According to r2SCAN with HSE06 band edges, the point defect Tm_La in H-lanthanum borate (at the defect's most favorable μ limit) (remark: further charges may be stable) has a defect formation energy at the valence band maximum (q = +1) of -0.15 eV and a defect formation energy at the valence band maximum (q = 0) of 0.72 eV.

According to r2SCAN with HSE06 band edges, Si on Al's site in Ag2GaAlO4 [P-3m1] (in equilibrium with the phases into which the crystal would decompose) (remark: further charges may be stable) has a defect formation energy at the valence band maximum (q = +1) of -0.02 eV.

At the r2SCAN with HSE06 band edges level, the point defect Cl_O in Rh2O3(II)-type indium oxide (Wyckoff position 8d at (0.15, 0.39, 0.4), chemical potential limit that minimizes the defect formation energy) (remark: further charges may be stable) shows a defect formation energy at the valence band maximum (q = +1) of -1.12 eV.

According to r2SCAN with HSE06 band edges, the point defect Gd_In in ZnInAlO₄ [Cmcm, No. 63] (at the defect's most favorable μ limit) has a defect formation energy at the valence band maximum (q = 0) of 0.45 eV.

At the r2SCAN with HSE06 band edges level, Nb on Ti's site in CaSc2TiO6 [R3] (in the growth that favours it most) (remark: further charges may be stable) shows a defect formation energy at the valence band maximum (q = +1) of -3.80 eV, a defect formation energy at the valence band maximum (q = 0) of 0.61 eV and a defect formation energy at the valence band maximum (q = -1) of 6.64 eV.

At the r2SCAN with HSE06 band edges level, the point defect Mg_Sc in KSc₂F₇ [Cmmm, No. 65] (at the defect's most favorable μ limit) (remark: further charges may be stable) shows a defect formation energy at the valence band maximum (q = 0) of 0.47 eV.

At the r2SCAN with HSE06 band edges level, the point defect Scᵢ in Y₅ScN₆ [C2/m, No. 12] (at the defect's most favorable μ limit) (remark: further charges may be stable) shows a defect formation energy at the valence band maximum (q = +3) of 0.31 eV and a defect formation energy at the valence band maximum (q = +2) of 1.37 eV.

According to r2SCAN with HSE06 band edges, a vanadium atom occupying a Mg lattice site in Ca₂Mg(PO₄)₂·2H₂O [P1̄, No. 2] (at the defect's most favorable μ limit) has a defect formation energy at the valence band maximum (q = +3) of -4.76 eV, a defect formation energy at the valence band maximum (q = +2) of -4.12 eV, a defect formation energy at the valence band maximum (q = +1) of -2.34 eV, a defect formation energy at the valence band maximum (q = 0) of 1.24 eV and a defect formation energy at the valence band maximum (q = -1) of 8.95 eV.

According to r2SCAN with HSE06 band edges, the point defect La_Ba in BaSr₃F₈ [Pm3̄m, No. 221] (at the defect's most favorable μ limit) (remark: further charges may be stable) has a defect formation energy at the valence band maximum (q = +1) of -7.29 eV.

According to r2SCAN with HSE06 band edges, the point defect Srᵢ in SrAu₂O₄ [I4₁/a, No. 88] (chemical potentials set by the host's decomposition products) (remark: further charges may be stable) has a defect formation energy at the valence band maximum (q = 0) of 5.12 eV.

According to r2SCAN+rVV10 with HSE06 band edges, the point defect O_N in Ba₂GaGeN [P2₁/m, No. 11] (at the defect's most favorable μ limit) (remark: further charges may be stable) has a defect formation energy at the valence band maximum (q = +1) of 0.10 eV and a defect formation energy at the valence band maximum (q = 0) of 0.47 eV.

At the r2SCAN with HSE06 band edges level, the point defect Gd_Zn in ZnGa₃ON₃ [P1, No. 1] (1a site (0.66, 0.84, 0.75), in equilibrium with the host's decomposition products) (remark: further charges may be stable) shows a defect formation energy at the valence band maximum (q = +1) of 0.78 eV and a defect formation energy at the valence band maximum (q = 0) of 3.36 eV.